DFT results

MACE-MPA-0 (machine-learned potential) gives AgZn5 [Cmmm, #65] an average volume per atom of 15 Å3/atom.
HSE gives Mn4C [Pm-3m, #221] (remark: doubtful) an average volume per atom of 15 Å3/atom.
HSE predicts that Ta2Se3 [P2_1/m, #11] (under biaxial strain of -3% in the (001) plane) has an average volume per atom of 19 Å3/atom.
HSE gives Ag2ZnSiSSe3 [Cm, #8] (remark: doubtful) a directionally averaged hole effective mass (harmonic mean) of 0.728 m0.
r²SCAN gives ScTaN2O [P4mm] (remark: doubtful) a directionally averaged hole effective mass (harmonic mean) of 0.620 m0.
HSE predicts that ZnCN2 [P6_3/mmc, #194] (remark: without LO-TO splitting) has a highest optical phonon frequency at Γ of 2300 cm⁻¹.
SevenNet-0 (machine-learned potential) predicts that Hf3Nb3Ge2Si [P-62m, #189] has a formation energy per atom of -0.5 eV atom⁻¹.
r²SCAN predicts that BaPb2Te3 [P-3m1, #164] (under biaxial strain of -1% in the (0001) plane) has a m_e* of 0.21 m0.
LDA predicts that Li2CdSiTe4 [I-42m] has a computed minimum direct band gap of 1.159 eV.
OFR2 predicts that NaGaHfTe4 [Cm] (remark: doubtful: it includes the strain energy of another functional's geometry) has a formation energy per atom of -0.7 eV atom⁻¹.
EAM (force field) gives L12 TiAl3 [Pm-3m, #221] ([110] axis strained uniaxially by -3%) (remark: without LO-TO splitting) a highest optical phonon frequency at Γ of 428 cm⁻¹.
PET-MAD-S 1.6 (machine-learned potential) gives Ru2As3N [Pm, #6] an average volume per atom of 15 Å3/atom.
HSE predicts that Rb3NiH6 [Fm-3m, #225] has a frequency of the lowest Γ-point optical mode (negative values denote imaginary frequencies) of 72.59 cm⁻¹.
GGA-PBEsol predicts that MgIr2O6 [Cmmm] has a formation energy per atom of -1.3 eV atom⁻¹.
GGA-PBEsol gives Ca6W2N6O [R-3, #148] (under 9 GPa pressure) a directionally averaged hole effective mass (harmonic mean) of 0.783 m0 and a median photon energy of the optical transitions of 4.589 eV.
HSE predicts that Cs2Cu2HfSe4 [P2, #3] (C222 ordered phase, 100% dissimilar pairs) has a unit-cell edge length a of 6.017 angstrom, a b-axis lattice constant of 6.016 angstrom, a lattice parameter c of 7.891 angstrom, a density of 5.581 g/cm^3 and an average nearest-neighbor distance of 2.783 angstrom.